1. tetragonal Zr2PdCu (P4/mmm, No. 123): r²SCAN formation energy -0.36 eV/atom